Si-terminated bare CoSi2(111) surface (outermost trilayer Si-Co-Si), I atom (in I3Ti; bonded to Ti, and to Co and Si of the surface) of reacted TiI4 (split into I3Ti (on Co and Si) and I (on Co and Si)), 0.91 nm⁻² coverage | PBEsol ΔSCF on r2SCAN+rVV10 geometries (remark: its lab check passed, but had no case like this; other products may be lower) | core-level I 3d5/2 binding energy (from the Fermi level, calibrated to one measured line): 619.66 eV